Computed values

P63mc CdS(10-10) on F-43m AlSb(110)
functional: r2SCAN+rVV10 with HSE06 band edges
valence-band offset (CdS minus AlSb): -1.32 eV
conduction-band offset (CdS minus AlSb): -0.685 eV

I-42d MgGeP2(110) on P-3m1 CaCd2Sb2(0001)
functional: r2SCAN+rVV10
work of separation W_sep: 0.738 J m-2
shortest interfacial contact distance: 2.48 Å
interface dipole barrier: 0.924 eV

BaSnO3(100) covered by CdGeAs2(100), lattice match 2
functional: r2SCAN+rVV10
work of separation W_sep: 1.31 J m-2
shortest interfacial contact distance: 1.80 Å
interface dipole barrier: -0.0243 eV

YTaO4(001) covered by TaGe2(10-11)
functional: r2SCAN+rVV10
shortest interfacial contact distance: 1.98 Å
interface dipole barrier: -0.0714 eV

Cu2CdGeTe4(110) covered by Cu(110)
functional: r2SCAN+rVV10
shortest interfacial contact distance: 2.43 Å
interface dipole barrier: -0.326 eV

Sm2O2S(0001) covered by Ag(111)
functional: r2SCAN+rVV10
remark: this method failed a lab check: work of separation
work of separation W_sep: 0.776 J m-2

GeSb2Te4(0001) covered by Ge2Sb2Te5(0001)
functional: r2SCAN+rVV10
work of separation W_sep: 0.342 J m-2
shortest interfacial contact distance: 3.89 Å
interface dipole barrier: -0.00888 eV

Co2FeSi(110) covered by Li(110), lattice match 4
functional: r2SCAN+rVV10
work of separation W_sep: 2.17 J m-2
shortest interfacial contact distance: 2.46 Å
Φ(Li) − Φ(Co2FeSi): -1.53 eV

P63/mmc La(0001) on Pnma YScO3(110)
functional: r2SCAN+rVV10
remark: this method failed a lab check: work of separation
work of separation W_sep: 1.63 J m-2

P-31m SrSb2O6(11-20) on P312 SrGeTeO6(11-20)
functional: r2SCAN+rVV10 with HSE06 band edges
valence-band offset (SrSb2O6 minus SrGeTeO6): 0.102 eV
conduction-band offset (SrSb2O6 minus SrGeTeO6): -0.290 eV

MgI2(0001)/RbSmS2(0001)
functional: r2SCAN+rVV10 with HSE06 band edges
remark: 4f levels left out
valence-band offset (MgI2 minus RbSmS2): -3.82 eV
conduction-band offset (MgI2 minus RbSmS2): -2.77 eV

film of Mo2C(111) on RbBr(100)
functional: r2SCAN+rVV10 with HSE06 band edges
remark: this method failed a lab check: a barrier's change between two metals on one substrate
ΦBn: 1.01 eV
ΦBp: 4.35 eV

Sr3P4(010) covered by ThNi2(10-11)
functional: r2SCAN+rVV10
shortest interfacial contact distance: 2.15 Å
interface dipole barrier: 0.266 eV

AlP(110) covered by IrO2(100)
functional: r2SCAN+rVV10
shortest interfacial contact distance: 1.68 Å
interface dipole barrier: 0.771 eV

CdF2(110) covered by BaWO4(001)
functional: r2SCAN+rVV10
work of separation W_sep: 0.765 J m-2
shortest interfacial contact distance: 2.18 Å
interface dipole barrier: 0.913 eV

RbHoO2(10-14)/CuGaS2(110)
functional: r2SCAN+rVV10 with HSE06 band edges
remark: 4f levels left out
valence-band offset (RbHoO2 minus CuGaS2): -0.888 eV
conduction-band offset (RbHoO2 minus CuGaS2): 1.99 eV

cubic GeTe(100)/SiC(110) [F-43m]
functional: r2SCAN+rVV10 with HSE06 band edges
valence-band offset (GeTe minus SiC): 2.13 eV
conduction-band offset (GeTe minus SiC): 0.192 eV

Pbam Ca2SnO4(111) on I-42d CuInS2(101)
functional: r2SCAN+rVV10 with HSE06 band edges
valence-band offset (Ca2SnO4 minus CuInS2): -2.47 eV
conduction-band offset (Ca2SnO4 minus CuInS2): 0.814 eV

Rb2HgO2(001) covered by TiN(100)
functional: r2SCAN+rVV10
remark: this method failed a lab check: work of separation
work of separation W_sep: 1.98 J m-2

film of ZrW2(110) on AlGaN2(100) [wurtzite (11-20)]
functional: r2SCAN+rVV10 with HSE06 band edges
remark: this method failed a lab check: a barrier's change between two metals on one substrate
ΦBn: 1.52 eV
ΦBp: 2.87 eV

Nb3B2(110) covered by Sn(100), lattice match 2
functional: r2SCAN+rVV10
work of separation W_sep: 3.18 J m-2
shortest interfacial contact distance: 2.87 Å
Φ(Sn) − Φ(Nb3B2): -0.675 eV

LiZnP(110)/Ca3AsN(100)
functional: r2SCAN+rVV10 with HSE06 band edges
valence-band offset (LiZnP minus Ca3AsN): -0.289 eV
conduction-band offset (LiZnP minus Ca3AsN): -0.0681 eV

Ba2CaWO6(110)/monoclinic Ga2O3(100)
functional: r2SCAN+rVV10 with HSE06 band edges
valence-band offset (Ba2CaWO6 minus Ga2O3): 0.0688 eV
conduction-band offset (Ba2CaWO6 minus Ga2O3): 0.146 eV

GdSb(100) covered by MnPt(001)
functional: r2SCAN+rVV10
work of separation W_sep: 2.58 J m-2
shortest interfacial contact distance: 2.70 Å
Φ(MnPt) − Φ(GdSb): 1.05 eV

Fm-3m NiSi2(110) on I41md NbAs(103)
functional: r2SCAN+rVV10
work of separation W_sep: 1.76 J m-2
shortest interfacial contact distance: 2.28 Å
Φ(NiSi2) − Φ(NbAs): -0.221 eV

HfSSe/MoSeTe bilayer
functional: r2SCAN+rVV10 with HSE06 band edges
remark: unreliable, as it has next to no gap; this method failed a lab check: barrier for holes
valence-band offset (MoSeTe minus HfSSe): 1.10 eV

NdN(100) covered by Ta3Al2C(100)
functional: r2SCAN+rVV10
remark: this method failed a lab check: work of separation
work of separation W_sep: 2.67 J m-2

LiCu2Sn (P63/mmc)
functional: r2SCAN
magnetic moment per atom: 0.00 μ_B/atom

Ag3PS4(110) covered by Zr(10-10)
functional: r2SCAN+rVV10
remark: this method failed a lab check: work of separation
work of separation W_sep: 3.79 J m-2

film of amorphous Al0.8Hf0.2O1.6 on 4H-SiC
functional: r2SCAN with hybrid band edges
remark: a learned potential made the glass
valence-edge offset (barrier for holes): 2.72 eV

film of ZrSi2(010) on IrAs3(100)
functional: r2SCAN+rVV10 with HSE06 band edges
remark: this method failed a lab check: a barrier's change between two metals on one substrate
ΦBn: 1.04 eV
ΦBp: -0.308 eV

Bi2Te2Se(0001) covered by InTe(111)
functional: r2SCAN+rVV10
remark: this method failed a lab check: work of separation
work of separation W_sep: 0.482 J m-2